Computed values

Task: estimate the PBE+U result for Fe2 O5 V1 (C2/c, monoclinic).
Answer: lead of the best altermagnetic order over the best other 60.1 meV per magnetic atom, mean altermagnetic splitting 0.111 eV and largest altermagnetic splitting 0.44 eV